Simulation summary

formula	space group	case	method	remark	result
rhombohedral CaAgSeBr	R$\bar{3}$m, #166	on the lattice of CaAgSeI	HSE06+D3	-	calculated minimum direct band gap 2.640 eV
CrMoPd8	P4/m	-	r²SCAN	not the ground state	calculated density 11.19 g/cm3; mean nearest-neighbor separation 2.731 Å; a 6.196 Å; c-axis length 3.863 Å; Pd-site bond length averaged over the 12 nearest neighbours 2.760 Å
tetragonal TaW$_{2}$Ti$_{2}$	I4/mmm, #139	on the lattice of TaW2Mo2	r²SCAN	-	bulk resistivity at room temperature 48.0 micro-ohm cm
tetragonal BeCdSe$_{2}$	P$\bar{4}$m2, #115	+1% biaxial strain in the (001) plane, other dimensions held	B3PW91	-	calculated energy gap 2.77 eV